Formula  Case  Theory  Remark  Result
wet-chemical Si-H bond oxidation by aqueous H₂O₂ in a Si(SiH₃)₃-H cluster representing silicon  3 extra explicit waters, c(etchant) = 1 mol/L, oxidation in one step  B3LYP-D4/C-PCM  this method missed its lab check  Gibbs free energy at 25 °C of the upper point relative to the lower point (points taken from the ωB97M-V barrier) 141.1 kJ mol⁻¹
crystalline BP (F-43m) containing 6.25 C_B impurities per hundred B sites (2.7×10²¹ cm⁻³)  periodic impurity array (q = 0), undoped r2SCAN latt. params., site sym. -43m  DFT (r2SCAN)  not checked against measurements  mean bond distance between the carbon atom and its first neighbours 1.940 Å; displacement of the C atom from its ideal lattice site 0.00 Å; average bond length of the replaced host atom before doping 1.964 Å
α-quartz silica  Sn-S pair (SnSi–SO), lowest-energy configuration for each charge state  hybrid DFT (HSE06)  not checked against measurements  ΔE_f (q = 0) at a hydrostatic volume change ΔV/V_0 = -1.5% 123 meV; ΔE_f (q = 0) at a hydrostatic volume change ΔV/V_0 = +1.5% -117 meV; change in defect formation energy at -2% biaxial strain in the (001) plane for charge state 0 307 meV; change in defect formation energy at +2% biaxial strain in the (001) plane for charge state 0 -286 meV; formation energy at -1% strain under [100] uniaxial stress relative to the unstrained crystal, charge state 0, energetically most favourable orientation 30 meV; formation energy at +1% strain under [100] uniaxial stress relative to the unstrained crystal, charge state 0, energetically most favourable orientation -108 meV
gas-phase ligand transfer Rh(hfacac)(CO)₂ + AlCl₃ -> RhCl(CO)₂ + Al(hfacac)Cl₂  hfac: hexafluoroacetylacetonate  ωB97M-V//ωB97X-D3(BJ)  not checked against measurements  enthalpy change at 298 K from the separated reactants to the singlet activated complex of step 2 of 2 -91.0 kJ mol⁻¹
hydroxylated monoclinic ZrO2(-111), with 4.5 bridging OH per nm²  reaction O-H* + Sn(NMe2)4 → O-Sn(NMe2)3* + HNMe2 (first ligand exchange), 1.33 nm² cell  r2SCAN+rVV10  not checked against measurements  reaction energy from separated reactants to separated products -1.80 eV; overall reaction energy at the most favourable site found (isolated reactants → isolated products) -2.75 eV; energy of reaction with all products still adsorbed, relative to the isolated reactants -2.34 eV; desorption energy E_des of the gaseous product 0.54 eV
aqueous-phase oxidation of SiF-Si at its Si-Si bond (corner site, H-passivated Si10 cluster, (111) model) by ClO⁻  reactants plus 3 explicit H2O, etchant conc. 1 M, multistep oxidative route  LC-ωPBE-D3(BJ)/SMD//B3LYP-D4  this method missed its lab check; the vibrations don't confirm a saddle  first transition-state free energy referenced to the reactants at infinite separation (silicon–oxygen bond formation, 25 °C) 44.9 kJ mol⁻¹
substitutional Ga on the Ta site in amorphous Ru₃₇Ta₃₇N₂₆  averaged over the different sites  RPBE on r2SCAN geometries  not checked against measurements; a learned potential made the glass; only 2 sites gave a value; sites were chosen for an easy hop of the host's atom  binding energy of the solute–V_Ta pair at neighbouring sites (positive = bound) -0.16 eV; E_m into a neighbouring V_Ta 0.26 eV; activation energy offset from tantalum self-diffusion by vacancy hopping (migration energy difference minus vacancy binding energy) -1.07 eV
gaseous VCl3(NHtBu)⁻  triplet, anion of: (tert-butylamido)trichlorovanadium  ωB97X-D3(BJ)  -  zero-point energy correction 3.856 eV
cubic gallium arsenide  Ga-site Ta (TaGa), charge +1, spin 1/2, about D2d symmetry, nucleus: As with 4 Ga at 2.44 to 2.46 Å, 6.2 Å from the atom with the most spin, mean of 8 alike  PBEsol on HSE06 geometries  the isotropic part lacks core polarization; in a test radical the isotropic part was over 25% off the all-electron value  ⁷⁵As isotropic hyperfine coupling constant a_iso 8.39 MHz; b(⁷⁵As) (anisotropic hf term, A∥ = a + 2b) 0.96 MHz
In-Ga-Zn oxide (amorphous, 1:1:2 metal atomic ratio)  In atom (with a share of the trapped electrons; neighbours O at 2.11 and 2.16 Å; nearest metal Ga at 3.18 Å; 2.97 Å from the defect) at interstitial H (charge -1; as a hydroxyl; nearest metals Ga at 2.3 Å, Zn at 2.4 Å, In at 3.0 Å, Ga at 3.1 Å and In at 3.1 Å)  DFT (r2SCAN)  a learned potential made the glass; it may ionize in a larger cell; metals trap two of the electrons, and in HSE06 such forms are almost never as stable as charge +1  change in s-orbital occupation in the atomic sphere relative to the same atom in the defect-free structure 0.35
bare monoclinic HfO2(001)  surface Hf atom (bonded to 4 O, and to 2 O of the adsorbate; 0.8 Å below the adsorbate-free surface's top heavy atom) beside intact adsorbed CoCp(CO)2, coverage 0.95 per nm²  HSE06 ΔSCF on r2SCAN+rVV10 geometries  its lab check passed, but had no case like this; the surface is metastable, as it has a lower form; a bond of the surface opens; less sure, as electrons probably drifted into a level that the hole pulls down; less sure for a transition metal in a compound  Hf 4f7/2 relative binding energy (substrate line set to zero) -0.07 eV
clean Al(111)  band of the rock of CH3 bonded to Si (the 3rd highest in wavenumber of 3 such; one mode per cell) at the reacting site after the step SiMe3(NMe2) → SiMe3* + NMe2*, lateral cell size 1.1 nm²  r2SCAN+rVV10  such values missed their lab check in r2SCAN+rVV10; the product may have lower forms  harm. freq. 664 cm⁻¹; ν̃_harm with H replaced by ²H 499 cm⁻¹
uncovered TiN(100) substrate  one impact of a neutral 25 eV Ar atom, θ = 0°, impact point 0.1 Å from the topmost atom, N, trajectory 0.10 Å from top-level N and 0.10 Å from Ti lying 2.2 Å beneath the top, T = 0 K  r2SCAN molecular dynamics  one trajectory, not a mean  final kinetic energy E_k of the atoms left behind after a 238 fs simulation 6.02 eV; increase in potential energy at the end of the 238 fs run 9.63 eV; energy transferred to the surrounding solid, modelled by damping, over the full 238 fs trajectory 4.96 eV
amorphous In-Ga-Zn oxide (In:Ga:Zn = 1:3:6)  O atom (bonded to 2 In and 2 Zn; 2.76 Å from the defect) at interstitial H (charge +1; as a hydroxyl; nearest metals Zn at 2.3 Å, Ga at 2.5 Å, Ga at 2.6 Å, Zn at 2.7 Å and Ga at 3.1 Å)  DFT (r2SCAN)  such values missed their lab check; a learned potential made the glass  ¹⁷O quadrupole coupling constant (C_Q) -2.72 MHz; EFG tensor asymmetry 0.72
CH₂C(CH₂)N on Hf/N-terminated HfN(100)  -  rev-vdW-DF2  this method missed its lab check  formation energy E_f with respect to gaseous CH₄, NH₃ and H₂ 2.12 eV
wurtzite gallium nitride  vacancy-S pair (VGa–SN), charge +1, spin 3/2, about C3v symmetry, nucleus: Ga with 4 N at 1.93 to 1.94 Å, 1.94 Å from the atom with the most spin, mean of 3 alike  DD-PBE0 on HSE06 geometries  the ground state is unsure  ⁶⁹Ga quadrupole coupling constant 10.7 MHz; net spin within the atom's Voronoi cell 0.000 electrons
In-Ga-Zn oxide (amorphous, 4:2:3 metal atomic ratio)  O atom (neighbours Ga at 1.83 Å (which has 4 O), Zn at 2.00 Å (4 O), In at 2.11 Å (5 O); 2.72 Å from the defect) at an O vacancy (charge 0; the missing O was bonded to 2 In and 2 Zn; nearest metals Zn at 1.8 Å, In at 1.9 Å, Zn at 2.1 Å, In at 2.4 Å and Ga at 3.4 Å), 1 eV broadening applied, energy calibrant: measured ZnO peak  r2SCAN with half a core hole  such values missed their lab check; a learned potential made the glass  O K-edge XAS peak position (5th of 5 peaks) 547.1 eV
SiGe (F-43m) with Zn on 6.25% of the Si sites (1.5×10²¹ cm⁻³)  ordered alloy, periodic array of neutral dopants, at the undoped r2SCAN lattice  DFT (r2SCAN)  not checked against measurements  Δ(E_VBM − E_F) on switching on spin-orbit coupling for the pristine host in the rigid-band approximation (RBA) at the same p-type carrier density 0.057 eV
4H-silicon carbide  B-Al pair (BC–AlSi), 4H polytype, charge -1, spin 1/2, on the hexagonal site of Si and the quasi-cubic site of C, about Cs symmetry, nucleus: Si with 3 C at 1.89 to 1.91 Å and 1 B at 1.91 Å, 1.91 Å from the atom with the most spin, mean of 2 alike  r2SCAN on HSE06 geometries  -  net spin within the atom's Voronoi cell 0.015 electrons
a-Si₃N₄ with 4.3 NH₂/nm² and 4.3 NH/nm²  etch step (*N)2(*NH)Si(OH) + H2O(g) + H2O(g) → (*N)2Si(OH)2···*NH2 + H2O(g) (H2O adding across the Si-N back bond (to *NH), with a second H2O as the proton's relay), Si centre, starting bond lengths Si–O 1.64 Å, Si–N 1.71, 1.79 and 1.86 Å, surface area per cell 1.16 nm²  RPBE//r2SCAN+rVV10  not checked against measurements; one patch of a glass that a learned potential made; one site of one small amorphous model; the surface is metastable, as it has a lower form  co-adsorption energy of the two reactant molecules (negative if bound) -0.54 eV
O interstitial in amorphous In-Zn-O (In:Zn = 1:5)  Fermi energy at E_C, chemical potential set by ½O₂  HISS  a learned potential made the glass; not checked against measurements, and a related check on crystals missed  site-to-site standard deviation of the formation energy in charge state -2 0.44 eV
a-GaZnO (Ga:Zn = 2:1)  Zn atom (bonded to 3 O and 1 H; to 4 O without the defect; 1.84 Å from the defect) at an O vacancy holding one H (charge +1; as H on metal; the missing O was bonded to 2 Ga and 1 Zn; nearest metals Zn at 1.9 Å, Ga at 2.0 Å, Ga at 2.5 Å, Ga at 3.1 Å and Ga at 3.2 Å)  HSE06 on r2SCAN geometries  such values missed their lab check; a learned potential made the glass  C_Q (e²qQ/h) of ⁶⁷Zn 29.7 MHz
a-GaZnO (Ga:Zn = 5:1)  O atom (of a hydroxyl; neighbours Ga at 1.87 Å (which has 4 O), Zn at 2.01 Å (4 O), Zn at 2.19 Å (5 O); H at 1.027 Å; 1.03 Å from the defect) at interstitial H (charge -1; as a hydroxyl; nearest metals Ga at 2.4 Å, Zn at 2.5 Å, Zn at 2.5 Å, Ga at 2.6 Å and Ga at 2.7 Å)  DFT (r2SCAN)  not checked against measurements; a learned potential made the glass; metals trap two of the electrons; includes a lasting rearrangement of the glass; without the cell's charged background, about 0.2 eV higher per unit of positive charge; with the core hole its sign may differ  initial-state chemical shift of the O 1s binding energy from its mean in the defect-free film 0.59 eV; change in the atom's initial-state O 1s binding energy on introducing the defect 1.49 eV
B–O bond cleavage in B(OH)₂-OSi(OH)₃ (a borosilicate glass cluster model) by H₃PO₄ in aqueous solution  6 extra explicit H2O, [etchant] = 1 M, associative pathway  ωB97M-V/SMD//B3LYP-D4  this method missed its lab check  gas-phase electronic energy component of the Gibbs free energy of activation at 25 °C -64.2 kJ mol⁻¹; solvation contribution to the Gibbs free energy of activation (implicit solvent, 25 °C) 43.3 kJ mol⁻¹; ZPE contribution to ΔG‡ at 25 °C 13.0 kJ mol⁻¹; thermal enthalpy term ΔH‡_therm of the Gibbs energy of activation at 25 °C -3.7 kJ mol⁻¹; −TΔS contribution to ΔG‡ at 25 °C 65.9 kJ mol⁻¹